Simulation summary

compound	functional	remark	result
MoOF adsorbed on Mo(110)	rev-vdW-DF2	-	shortest molybdenum-molybdenum bond from adsorbate to surface 2.45 Å; d_min(O–Mo), adsorbate O to surface Mo 2.10 Å; Mo–F bond length in the adsorbate 1.88 Å; Mo–O bond length in the adsorbate 2.07 Å
Mo(NH2)(HI)I adsorbed on Mo/N-terminated β-Mo2N(001)	rev-vdW-DF2	some starts fell apart, so it may be short-lived	shortest molybdenum-molybdenum bond from adsorbate to surface 2.27 Å; d_min(I–Mo), adsorbate I to surface Mo 2.81 Å; d_min(N–Mo), adsorbate N to surface Mo 2.14 Å; longest Mo–I bond in the adsorbed species 2.87 Å; I–H bond length in the adsorbate 1.70 Å; Mo–N bond length in the adsorbate 2.11 Å